DFT results

- bcc Mo, vacancy-assisted diffusion of substitutional magnesium on molybdenum sites, path: the lowest for long-range travel: PBEsol diffusion energy barrier 1.35 eV
- silylation channel of the gas-phase Pt(CH<sub>3</sub>)<sub>2</sub>(CO)<sub>2</sub> + SiH<sub>4</sub> reaction leading to Pt(SiH<sub>3</sub>)(CH<sub>3</sub>)(CO)<sub>2</sub> + CH<sub>4</sub>: transition-state theory with Eckart tunneling on ωB97M-V//ωB97X-D3(BJ) (remark: not checked against measurements) log10(k<sub>∞</sub>/k<sub>coll</sub>) at 100 °C -17.6, log10(k<sub>∞</sub>/k<sub>coll</sub>) at 200 °C -14.8, log10(k<sub>∞</sub>/k<sub>coll</sub>) at 300 °C -13.0, log10(k<sub>∞</sub>/k<sub>coll</sub>) at 400 °C -11.7
- V_N near the interface of coherently strained Al<sub>0.25</sub>Ga<sub>0.75</sub>N on GaN(0001), 4.1 Å into the Al0.25Ga0.75N from interface 2, the N face, (000-1), of GaN against Al0.25Ga0.75N, at a site bonded to 1 Al + 3 Ga: HSE06 (remark: one site in one model; one charge is only metastable; this method missed its lab check) Franck–Condon (vertical) charge transition level, -1 → 0, above the GaN valence band edge 2.47 eV, lattice relaxation energy following the vertical -1 → 0 transition 0.79 eV, mass-weighted displacement ΔQ between charge states 0 and -1 2.7 amu^½ Å
- Cl on O's site in amorphous Ga-Zn oxide (Ga:Zn = 1:2), at an O site originally bonded to Ga at 1.92 Å, Zn at 1.96 Å, Zn at 1.99 Å, Zn at 2.09 Å: HSE06 (remark: a learned potential made the glass; not checked against measurements; one site in one model; includes a lasting rearrangement of the glass) ΔE for filling V_O with ½Cl<sub>2</sub> (q = 0 → +1, E<sub>F</sub> = E<sub>CBM</sub>, negative if favorable) -1.49 eV, ΔE for filling V_O with ½Cl<sub>2</sub> (q = +2 → +1, E<sub>F</sub> = E<sub>CBM</sub>, negative if favorable) -2.21 eV
- Al<sub>2</sub>La in No. 227, 0.2 at% La above stoichiometry: PBEsol + dilute-defect thermodynamics (remark: the same calculation in r2SCAN missed its lab check on diffusion in compounds) sum of effective vacancy formation energy and migration energy for diffusion via Al vacancies at 300 °C 1.69 eV, sum of effective vacancy formation energy and migration energy for diffusion via La vacancies at 300 °C 3.48 eV, E<sub>a</sub> = E<sub>f</sub> + E<sub>m</sub> for diffusion mediated by Al antisite-vacancy pairs at 300 °C, effective value 7.50 eV, E<sub>a</sub> = E<sub>f</sub> + E<sub>m</sub> for diffusion mediated by La antisite-vacancy pairs at 300 °C, effective value 1.68 eV, effective activation energy for divacancy-mediated diffusion at 300 °C (formation + migration) 4.23 eV, total effective activation energy Q for diffusion by Al_i at 300 °C, sum of interstitial formation and migration terms 4.07 eV
- Ga-Zn-O in the amorphous phase (Ga:Zn at. ratio 1:1), Ga atom (bonded to 3 O; to 4 O without the defect; 1.84 Å from the defect) at an O vacancy (charge 0; the missing O was bonded to 2 Ga and 2 Zn; nearest metals Zn at 1.7 Å, Ga at 1.8 Å, Ga at 1.8 Å, Zn at 2.6 Å and Zn at 3.1 Å): HSE06 on r2SCAN geometries (remark: such values missed their lab check; a learned potential made the glass) ⁷¹Ga QCC (C_Q) 30.6 MHz
- Si/Ti-terminated Ti<sub>5</sub>Si<sub>3</sub>(0001) with one Si atom 5.1 Å below the surface replaced by As: r2SCAN+rVV10 on rescaled rev-vdW-DF2 geometries (remark: the same calculation in rev-vdW-DF2 missed its lab check on pure metals; the slab may have a lower magnetic state) formation energy of substitutional As at the Si site relative to AsH<sub>3</sub>(g) − 3/2 H<sub>2</sub>(g) and Si(s) -1.18 eV
- c-Si, zinc–vacancy pair (V<sub>Si</sub>–Zn<sub>Si</sub>), charge -1, spin 1/2, about Cs symmetry, nucleus: Zn with 6 Si at 2.72 to 2.78 Å, part of the defect, 2.78 Å from the atom with the most spin: DD-PBE0 on HSE06 geometries ⁶⁷Zn quadrupolar coupling constant C<sub>Q</sub> -4.20 MHz, spin density integrated over the atom's Voronoi cell 0.015 electrons